Computed values

With r2SCAN+rVV10, we obtain for La3As2 (P-3m1) a net magnetic moment μ of 0.11 Bohr magnetons per atom. With r2SCAN, we obtain for Pd4Pt2Au (C2/m) a net magnetic moment μ of 0.18 Bohr magnetons per atom. With r2SCAN, we obtain for Hf4MnZn3 (P4/mmm, no. 123) a net magnetic moment μ of 0.00 Bohr magnetons per atom. With r2SCAN, we obtain for Ca5NpN5 (C2/m) a net magnetic moment μ of 0.00 Bohr magnetons per atom. With r2SCAN, we obtain for Mn2Rh5SnB2 (P4/mbm) a net magnetic moment μ of 0.00 Bohr magnetons per atom. With r2SCAN, we obtain for Ti2Nb2Ni2C (I-4m2, no. 119) a net magnetic moment μ of 0.00 Bohr magnetons per atom. Calculations on FeCo2Ni3 (P21/m) with r2SCAN yield a net magnetic moment μ of 1.43 Bohr magnetons per atom. With r2SCAN+U, we obtain for Na2TiV2O6 (C2/m) a net magnetic moment μ of 0.00 Bohr magnetons per atom. With r2SCAN, we obtain for Y3NiPt8 (Cm, no. 8) a net magnetic moment μ of 0.00 Bohr magnetons per atom. Calculations on Mn(NH3)2I2 (C2/m, no. 12) with r2SCAN+U+rVV10 yield a net magnetic moment μ of 0.00 Bohr magnetons per atom. With r2SCAN+U, we obtain for LiLuMnO3 (Cmcm, no. 63) a net magnetic moment μ of 0.00 Bohr magnetons per atom. Calculations on YFe3Ge2 (C2/m, no. 12) with r2SCAN yield a net magnetic moment μ of 1.25 Bohr magnetons per atom. Calculations on manganese iron cyclotetraphosphate (C2/c, no. 15) with r2SCAN+U yield a net magnetic moment μ of 0.00 Bohr magnetons per atom. With r2SCAN+U, we obtain for FrFeMo2O8 (P-3) a net magnetic moment μ of 0.00 Bohr magnetons per atom. With r2SCAN, we obtain for WCo2Rh (Amm2, no. 38) a net magnetic moment μ of 0.00 Bohr magnetons per atom. With r2SCAN, we obtain for La5Si4 (P4_12_12, no. 92) a net magnetic moment μ of 0.22 Bohr magnetons per atom.